Simulation summary

[r²SCAN] IrAuZn₂ (space group Cmmm, #65): D(EF) with spin-orbit interaction = 0.23 per eV per atom
[r²SCAN] HfMn₅Al₇ (space group Imm2, #44): D(EF) with spin-orbit interaction = 0.53 per eV per atom, cohesive energy including spin-orbit coupling = 3.92 eV/atom
[r2SCAN+rVV10] Sr2ZnBiSb (space group P21/m): D(EF) with spin-orbit interaction = 0.07 per eV per atom
[r²SCAN] Ni₂IrPt₃ (space group Cmmm, #65): D(EF) with spin-orbit interaction = 1.15 per eV per atom, cohesive energy including spin-orbit coupling = 5.19 eV/atom
[r²SCAN] Ir₂InGa₂ (space group I4/mmm, #139): D(EF) with spin-orbit interaction = 0.22 per eV per atom
[r²SCAN] Ca₂RhPt₃As₄ (space group P4̄m2, #115): D(EF) with spin-orbit interaction = 0.61 per eV per atom
[r²SCAN] YbPdSn (space group P6̄2m, #189): D(EF) with spin-orbit interaction = 2.15 per eV per atom
[r²SCAN] Pd₅Au₆In (space group Cmmm, #65): D(EF) with spin-orbit interaction = 0.40 per eV per atom